rutile SnO₂ (P4₂/mnm), N-vacancy pair (NO–VO), charge +1, atom: Sn with 1 N at 1.99 Å and 4 O at 1.99 to 2.07 Å, 2.0 Å from the defect; PBEsol ΔSCF on r2SCAN geometries (remark: such values missed their lab check, which had only other elements); Sn 3d XPS chemical shift relative to the defect-free host: 0.32 eV